DFT results

| crystal | symmetry | system | method | remark | result |
|---|---|---|---|---|---|
| Ni5Pd3Au6Al2 | C2 | - | PET-OMat-S (machine-learned potential) | - | aggregate shear-wave velocity VS 1.731 km/s; Debye temperature derived from elastic moduli 237.9 K |
| Br1 Li1 O2 Po1(010) | P21/m, No. 11 | 6.1 Å thin film | DFT-r2SCAN | - | average nearest-neighbor distance 2.059 Å; extent of the slab's atomic coordinates along the surface normal 4.112 Å; smallest interatomic separation 1.864 Å |
| CaOCl | C2/m | sheet, 1 layer | r2SCAN+D3(BJ)-ATM | - | cleaving energy 0.18 J m⁻² |
| Ca3 N3 V1(001) | Cmcm, No. 63 | 7.5 Å thin film | MACE-MPA-0 (machine-learned potential) | - | E_surf 0.67 J m⁻² |
| Hf1 Mn1 O4 | P2/c, No. 13 | fluorine substitutional on oxygen (next to 2 Hf and 1 Mn), 1-in-16 replacement | DFT-PBEsol | not the ground state | total magnetization of the cell 13 μB; maximum local spin moment 3.173 μB |
| thortveitite-type scandium digermanate | - | - | DFT-PBEsol | - | V/N 12.4 Å³/atom |
| hexagonal LaH3O3 | P63/m | (0001) surface, 9.5 Å film | DFT-HSE06 | - | calculated smallest direct gap 5.497 eV |
| Al1 As3 In3 P1 | Pm, No. 6 | lead substitutional on aluminum, 1-in-4 replacement | SOGGA | doubtful: it includes the strain energy of another functional's geometry | energy of substitution 1.42 eV |
| Co1 La1 | R-3m, No. 166 | gold substitutional on cobalt, 1-in-14 replacement | DFT-r2SCAN | - | DOS near EF (about ±0.4 eV) 1.350 states/eV per atom |
| At1 Ba1 Bi1 Sr1(11-20) | R3m, No. 160 | 5.0 Å thin film | DFT-PBEsol | - | E_vac − E_VBM 3.59 eV |
| TiCrN2 | P-3m1 | V substituting for Cr (site 2 of 2), 1 in 12 | DFT-r2SCAN | not the ground state; doubtful | cell length a 2.980 Å; cell length c 14.44 Å; average distance from the dopant site to its 6 nearest neighbors 2.143 Å; relative change in mean atomic volume -0.157 % |
| BaCaSr2Zn2Bi4 | Cm | - | DFT-HSE06 | - | calculated band-gap energy 0.28 eV |